Computed values

Co4BaO7 (space group P6_3/m) was studied in r²SCAN (remark: not the ground state), where its volume equals 12.0 Å³ per atom.

Mn3GaVSe8 (space group R3m) was studied in MACE-MPA-0 (machine-learned potential), where its volume equals 21.4 Å³ per atom.

Ga3MoZr4 (space group I4/mcm) (under 4 GPa) was studied in HSE06, where its volume equals 18.2 Å³ per atom.

PdNiAg2Cs2Se4 (space group Pmm2) was studied in GGA-PBEsol, where its volume equals 27.1 Å³ per atom.

Within r2SCAN+rVV10, IrPbBaGe2 (space group I4mm) is found to have a volume of 23.5 Å³ per atom.

Al6BAs7 (space group R3m) was studied in r²SCAN, where its volume equals 21.6 Å³ per atom.

Within r²SCAN, Mo3Sb7 (space group Im-3m) (+1% uniaxial strain along [001]) is found to have a volume of 22.3 Å³ per atom.

Within SevenNet-0 (machine-learned potential), InScNa2Cl6 (space group R3) (R3 configuration, 38% heteroatomic pairs) is found to have a volume of 28.1 Å³ per atom.